monoclinic Ta2WVC2 (Pm) | PET-OMat-S (machine-learned potential) | modulus of rigidity (Hill average) 128.2 GPa | E_Hill 327.7 GPa | ν_VRH 0.278 | vL (polycrystal) 5.592 km/s | speed of sound (shear waves, polycrystal) 3.101 km/s | Debye temperature from elastic wave velocities 438.7 K
orthorhombic HfZrCo2Zn (Imm2) | MACE-MPA-0 (machine-learned potential) | modulus of rigidity (Hill average) 44.36 GPa | E_Hill 120.7 GPa | ν_VRH 0.360 | vL (polycrystal) 4.604 km/s | speed of sound (shear waves, polycrystal) 2.152 km/s | Debye temperature from elastic wave velocities 288.1 K
Ir2ZnAl (P4/mmm) | PET-OMat-S (machine-learned potential) | modulus of rigidity (Hill average) 103.3 GPa | E_Hill 266.4 GPa | C11 335.1 GPa | C12 151.4 GPa | C13 154.6 GPa | C33 308.4 GPa
tetragonal HfGeSe4 (I4_1/a) | SevenNet-l3i5 (machine-learned potential) | modulus of rigidity (Hill average) 22.11 GPa | E_Hill 60.11 GPa | C11 102.8 GPa | C12 59.91 GPa | C13 52.29 GPa | C33 106.1 GPa
tetragonal CuScGeS4 (I-4) | r2SCAN | modulus of rigidity (Hill average) 13.18 GPa | E_Hill 35.75 GPa | C11 54.94 GPa | C12 26.12 GPa | C13 40.39 GPa
cubic Cd4SO3 (P-43m) | PBEsol | modulus of rigidity (Hill average) 14.80 GPa | E_Hill 42.10 GPa | highest Γ-point phonon frequency of the simulation cell 423.2 cm^-1 | excess enthalpy over a mechanical mixture of F-43m CdS and F-43m CdO 39.88 meV/atom | ν_VRH 0.423 | vL (polycrystal) 4.270 km/s
YInSi2O7 (C2) | PET-OMAD-S (machine-learned potential) | modulus of rigidity (Hill average) 58.78 GPa | E_Hill 155.2 GPa | highest Γ-point phonon frequency of the simulation cell 1057 cm^-1 | excess enthalpy over a mechanical mixture of C2/m In2Si2O7 and C2/m Y2Si2O7 4.876 meV/atom | ν_VRH 0.320 | vL (polycrystal) 7.018 km/s
tetragonal Li2MgZnSb2 (P-4m2) | PET-OMat-S (machine-learned potential) | modulus of rigidity (Hill average) 24.05 GPa | E_Hill 59.71 GPa | C11 72.16 GPa | C12 17.74 GPa | C13 25.05 GPa | C33 66.16 GPa